DFT results

[harmonic transition-state theory on RPBE//rev-vdW-DF2] the reaction Ti(N(CH3)2)2Cl2* → Ti(N(CH3)2)Cl2* + N(CH3)2* on Al-terminated γ-TiAl(110): log10 of the forward rate constant in s⁻¹ (200 °C) = 8.0, log10 of the forward rate constant in s⁻¹ (300 °C) = 9.1, log10 of the forward rate constant in s⁻¹ (400 °C) = 9.8, log10 of the backward rate constant in s⁻¹ (300 °C, per site at unit coverages) = 5.4, log10 of the reaction probability per collision from the gas (300 °C) = -9.7
[harmonic transition-state theory on RPBE//rev-vdW-DF2] the reaction Ru(dmbd)(CO)* → Ru(CO)* + dmbd* on Ru(10-11), dmbd: 2,3-dimethylbutadiene (remark: close to its periodic image, so may depend on the cell's size; a much lower path may exist; no saddle, and the path may rise further): log10 of the forward rate constant in s⁻¹ (200 °C) = 1.6, log10 of the forward rate constant in s⁻¹ (300 °C) = 3.6, log10 of the forward rate constant in s⁻¹ (400 °C) = 5.0, log10 of the backward rate constant in s⁻¹ (300 °C, per site at unit coverages) = 2.7
[harmonic transition-state theory on RPBE//rev-vdW-DF2] dissociation of adsorbed SiCl4 into adsorbed SiCl3 and Cl on the Co/Si-terminated CoSi2(110) surface (remark: the saddle is mainly another motion than the bond's breaking; the reactant is unbound in this method, so this means little): log10 of the forward rate constant in s⁻¹ (200 °C) = 3.6, log10 of the forward rate constant in s⁻¹ (300 °C) = 5.0, log10 of the forward rate constant in s⁻¹ (400 °C) = 6.1
[harmonic transition-state theory on rev-vdW-DF2] the reaction CH3NC(CH3)NCH* + O* → CH3NC(CH3)NC* + OH* on Cu(111) (remark: this method missed its lab check on barriers): log10 of the forward rate constant in s⁻¹ (200 °C, per site at unit coverages) = 5.4, log10 of the forward rate constant in s⁻¹ (300 °C, per site at unit coverages) = 6.8, log10 of the forward rate constant in s⁻¹ (400 °C, per site at unit coverages) = 7.7, log10 of the backward rate constant in s⁻¹ (300 °C, per site at unit coverages) = 2.4
[harmonic transition-state theory on optB88-vdW//rev-vdW-DF2] step Ni(CH3N(CH3)CHCH(CH3)O)* → Ni* + CH3N(CH3)CHCH(CH3)O* on the (111) face of NiSi, Ni/Si-terminated (remark: the same calculation in rev-vdW-DF2 missed its lab check on barriers): log10 of the forward rate constant in s⁻¹ (200 °C) = 6.2, log10 of the forward rate constant in s⁻¹ (300 °C) = 7.6, log10 of the forward rate constant in s⁻¹ (400 °C) = 8.5, log10 of the backward rate constant in s⁻¹ (300 °C, per site at unit coverages) = 6.8
[harmonic transition-state theory on r²SCAN+rVV10//rev-vdW-DF2] surface step C2H2* + O* → CHC* + OH* on the (110) face of tungsten (remark: the same calculation in rev-vdW-DF2 missed its lab check on barriers): log10 of the forward rate constant in s⁻¹ (200 °C, per site at unit coverages) = -7.0, log10 of the forward rate constant in s⁻¹ (300 °C, per site at unit coverages) = -3.5, log10 of the forward rate constant in s⁻¹ (400 °C, per site at unit coverages) = -1.0, log10 of the backward rate constant in s⁻¹ (300 °C, per site at unit coverages) = 7.7
[harmonic transition-state theory on r²SCAN+rVV10//rev-vdW-DF2] the reaction Al(C2H5)2* → Al(C2H5)* + C2H5* on Al-terminated Al3Ti(110) (remark: the same calculation in rev-vdW-DF2 missed its lab check on barriers; no saddle, as the path falls straight to the products): log10 of the forward rate constant in s⁻¹ (200 °C) = 12.5, log10 of the forward rate constant in s⁻¹ (300 °C) = 12.5, log10 of the forward rate constant in s⁻¹ (400 °C) = 12.4, log10 of the backward rate constant in s⁻¹ (300 °C, per site at unit coverages) = 12.4
[harmonic transition-state theory on r²SCAN+rVV10//rev-vdW-DF2] removal of the CH3C(O)CHC(CH2)O ligand from adsorbed Ni(CH3C(O)CHC(CH2)O) on Ni(111) to form Ni* + CH3C(O)CHC(CH2)O* (remark: the same calculation in rev-vdW-DF2 missed its lab check on barriers): log10 of the forward rate constant in s⁻¹ (200 °C) = 3.2, log10 of the forward rate constant in s⁻¹ (300 °C) = 4.9, log10 of the forward rate constant in s⁻¹ (400 °C) = 6.1, log10 of the backward rate constant in s⁻¹ (300 °C, per site at unit coverages) = 10.3
[harmonic transition-state theory on rev-vdW-DF2] dissociation of adsorbed HCO into CH* and O* on Al-terminated RuAl(100) (remark: this method missed its lab check on barriers): log10 of the forward rate constant in s⁻¹ (200 °C) = 8.6, log10 of the forward rate constant in s⁻¹ (300 °C) = 9.5, log10 of the forward rate constant in s⁻¹ (400 °C) = 10.0, log10 of the backward rate constant in s⁻¹ (300 °C, per site at unit coverages) = 3.7
[harmonic transition-state theory on r²SCAN+rVV10//rev-vdW-DF2] the reaction Ir(CF3C(O)CC(CF3)O)* → Ir* + CF3C(O)CC(CF3)O* on Ir(211) (remark: the same calculation in rev-vdW-DF2 missed its lab check on barriers; the barrier may be too low, as DFT didn't follow the whole path): log10 of the forward rate constant in s⁻¹ (200 °C) = 3.0, log10 of the forward rate constant in s⁻¹ (300 °C) = 4.8, log10 of the forward rate constant in s⁻¹ (400 °C) = 6.0, log10 of the backward rate constant in s⁻¹ (300 °C, per site at unit coverages) = 4.5
[harmonic transition-state theory on RPBE//rev-vdW-DF2] H-transfer step from adsorbed CCHCHC(CH)CHC to the Rh(111) surface, CCHCHC(CH)CHC* → CCHCHC(C)CHC* + H*: log10 of the forward rate constant in s⁻¹ (200 °C) = 11.5, log10 of the forward rate constant in s⁻¹ (300 °C) = 11.9, log10 of the forward rate constant in s⁻¹ (400 °C) = 12.2, log10 of the backward rate constant in s⁻¹ (300 °C, per site at unit coverages) = 8.1
[harmonic transition-state theory on RPBE//rev-vdW-DF2] O-transfer step from adsorbed CH3CO to the Mo(110) surface, CH3CO* → CH3C* + O*: log10 of the forward rate constant in s⁻¹ (200 °C) = 10.8, log10 of the forward rate constant in s⁻¹ (300 °C) = 11.2, log10 of the forward rate constant in s⁻¹ (400 °C) = 11.5, log10 of the backward rate constant in s⁻¹ (300 °C, per site at unit coverages) = -4.3
[harmonic transition-state theory on rev-vdW-DF2] SiCl3F(ads) → SiCl3(ads) + F(ads) on Si-terminated C54-phase TiSi2(111) (remark: this method missed its lab check on barriers; DFT didn't follow the whole path): log10 of the forward rate constant in s⁻¹ (200 °C) = 4.2, log10 of the forward rate constant in s⁻¹ (300 °C) = 5.6, log10 of the forward rate constant in s⁻¹ (400 °C) = 6.5, log10 of the backward rate constant in s⁻¹ (300 °C, per site at unit coverages) = 2.0, log10 of the reaction probability per collision from the gas (300 °C) = -7.7
[harmonic transition-state theory on r²SCAN+rVV10//rev-vdW-DF2] surface reaction SiF* + H* → HF* + Si* on the Si-terminated tetragonal WSi2(112) surface (remark: the same calculation in rev-vdW-DF2 missed its lab check on barriers; the surface itself rearranges): log10 of the forward rate constant in s⁻¹ (200 °C, per site at unit coverages) = -11.8, log10 of the forward rate constant in s⁻¹ (300 °C, per site at unit coverages) = -7.4, log10 of the forward rate constant in s⁻¹ (400 °C, per site at unit coverages) = -4.3
[harmonic transition-state theory on r²SCAN+rVV10//rev-vdW-DF2] loss of F from Al(N(CH3)2)F* to form Al(N(CH3)2)* and F* on the mixed Al/Rh termination of RhAl(110) (remark: the same calculation in rev-vdW-DF2 missed its lab check on barriers): log10 of the forward rate constant in s⁻¹ (200 °C) = 0.8, log10 of the forward rate constant in s⁻¹ (300 °C) = 3.1, log10 of the forward rate constant in s⁻¹ (400 °C) = 4.7, log10 of the backward rate constant in s⁻¹ (300 °C, per site at unit coverages) = 10.5
[harmonic transition-state theory on r²SCAN+rVV10//rev-vdW-DF2] H loss from CH3C(CH3)NH* to give CH3C(CH3)N* and H* on the N-terminated (10-11) facet of epsilon-TaN (remark: the same calculation in rev-vdW-DF2 missed its lab check on barriers): log10 of the forward rate constant in s⁻¹ (200 °C) = -2.6, log10 of the forward rate constant in s⁻¹ (300 °C) = 0.3, log10 of the forward rate constant in s⁻¹ (400 °C) = 2.3, log10 of the backward rate constant in s⁻¹ (300 °C, per site at unit coverages) = -3.7, log10 of the reaction probability per collision from the gas (300 °C) = 0.0
[harmonic transition-state theory on RPBE//rev-vdW-DF2] dissociation of adsorbed AlH(CH3)Cl into adsorbed AlH(CH3) and Cl on the Al/Sc-terminated Al3Sc(111) surface: log10 of the forward rate constant in s⁻¹ (200 °C) = 11.7, log10 of the forward rate constant in s⁻¹ (300 °C) = 11.8, log10 of the forward rate constant in s⁻¹ (400 °C) = 11.9, log10 of the backward rate constant in s⁻¹ (300 °C, per site at unit coverages) = 9.4, log10 of the reaction probability per collision from the gas (300 °C) = 0.0
[harmonic transition-state theory on optB88-vdW//rev-vdW-DF2] reaction C2* → 2 C* on Si-terminated MnP-type RhSi(011) (axes b < a < c) (remark: the same calculation in rev-vdW-DF2 missed its lab check on barriers; the surface itself rearranges): log10 of the forward rate constant in s⁻¹ (200 °C) = -14.0, log10 of the forward rate constant in s⁻¹ (300 °C) = -9.3, log10 of the forward rate constant in s⁻¹ (400 °C) = -5.9, log10 of the backward rate constant in s⁻¹ (300 °C, per site at unit coverages) = 2.3
[harmonic transition-state theory on rev-vdW-DF2] dissociation of adsorbed CH3CCHCCH into adsorbed CH2CCHCCH and H on the Al/Co-terminated CoAl(110) surface (remark: this method missed its lab check on barriers): log10 of the forward rate constant in s⁻¹ (200 °C) = 5.9, log10 of the forward rate constant in s⁻¹ (300 °C) = 7.0, log10 of the forward rate constant in s⁻¹ (400 °C) = 7.8, log10 of the backward rate constant in s⁻¹ (300 °C, per site at unit coverages) = 3.4
[harmonic transition-state theory on RPBE//rev-vdW-DF2] SiHF* → SiH* + F* step on the Si-terminated IrSi(011) slab (axes b < a < c): log10 of the forward rate constant in s⁻¹ (200 °C) = 8.1, log10 of the forward rate constant in s⁻¹ (300 °C) = 8.8, log10 of the forward rate constant in s⁻¹ (400 °C) = 9.4, log10 of the backward rate constant in s⁻¹ (300 °C, per site at unit coverages) = 7.7
[harmonic transition-state theory on r²SCAN+rVV10//rev-vdW-DF2] surface reaction MoOI3(a) → MoOI2(a) + I(a) on the Si termination of hexagonal MoSi2(10-11) (remark: the same calculation in rev-vdW-DF2 missed its lab check on barriers; the surface itself rearranges): log10 of the forward rate constant in s⁻¹ (200 °C) = 12.1, log10 of the forward rate constant in s⁻¹ (300 °C) = 12.1, log10 of the forward rate constant in s⁻¹ (400 °C) = 12.2, log10 of the backward rate constant in s⁻¹ (300 °C, per site at unit coverages) = 4.3
[harmonic transition-state theory on optB88-vdW//rev-vdW-DF2] dissociation of adsorbed HfHCl into adsorbed HfCl and H on the Hf/N-terminated HfN(100) surface (remark: the same calculation in rev-vdW-DF2 missed its lab check on barriers): log10 of the forward rate constant in s⁻¹ (200 °C) = -1.0, log10 of the forward rate constant in s⁻¹ (300 °C) = 1.6, log10 of the forward rate constant in s⁻¹ (400 °C) = 3.3
[harmonic transition-state theory on r²SCAN+rVV10//rev-vdW-DF2] dissociation of Al(N(CH3)2)(Me-amd)* into Al(Me-amd)* and N(CH3)2* on Al/Ni-terminated NiAl(110), Me-amd: N,N'-dimethylacetamidinate (remark: the same calculation in rev-vdW-DF2 missed its lab check on barriers): log10 of the forward rate constant in s⁻¹ (200 °C) = 2.0, log10 of the forward rate constant in s⁻¹ (300 °C) = 4.0, log10 of the forward rate constant in s⁻¹ (400 °C) = 5.4, log10 of the backward rate constant in s⁻¹ (300 °C, per site at unit coverages) = 11.0
[harmonic transition-state theory on optB88-vdW//rev-vdW-DF2] the reaction Al(CH3)2ClF* → Al(CH3)ClF* + CH3* on Al/Ir-terminated IrAl(110) (remark: the same calculation in rev-vdW-DF2 missed its lab check on barriers; the saddle has no imaginary mode on a rigid slab; the barrier may be too low, as DFT didn't follow the whole path): log10 of the forward rate constant in s⁻¹ (200 °C) = 12.7, log10 of the forward rate constant in s⁻¹ (300 °C) = 12.6, log10 of the forward rate constant in s⁻¹ (400 °C) = 12.6, log10 of the backward rate constant in s⁻¹ (300 °C, per site at unit coverages) = 4.4
[harmonic transition-state theory on RPBE//rev-vdW-DF2] dissociation of adsorbed Al(C2H5)I into Al(C2H5)* and I* on Al-terminated Al3Ta(110) (remark: the saddle has no imaginary mode on a rigid slab): log10 of the forward rate constant in s⁻¹ (200 °C) = 10.3, log10 of the forward rate constant in s⁻¹ (300 °C) = 10.7, log10 of the forward rate constant in s⁻¹ (400 °C) = 11.0, log10 of the backward rate constant in s⁻¹ (300 °C, per site at unit coverages) = 12.3